| formula | space group | system | functional | remark | result |
|---|---|---|---|---|---|
| Ga4N3As | P3m1 | - | GGA-PBEsol | doubtful | density of states within about 0.2 eV of the Fermi level 0.108 states/eV per atom |
| NbAlN2 | P-3m1 | +2.4% biaxial strain in the (0001) plane | GGA-PBE | - | density of states within about 0.2 eV of the Fermi level 0.295 states/eV per atom; mean Fermi velocity 4.275 10⁵ m/s; energy relative to the unstrained cell 20.54 meV/atom; mean in-plane stress, positive in tension 13.25 GPa |
| TiVN₂ (titanium vanadium nitride) | Pmm2 | ε_biax = -1% in the (010) plane | r²SCAN | - | density of states within about 0.2 eV of the Fermi level 0.727 states/eV per atom; mean Fermi velocity 2.268 10⁵ m/s; energy relative to the unstrained cell 4.440 meV/atom; mean in-plane stress, positive in tension -7.563 GPa |
| PtPb2 | I4/mcm | - | GGA-PBEsol | - | density of states within about 0.2 eV of the Fermi level 0.543 states/eV per atom |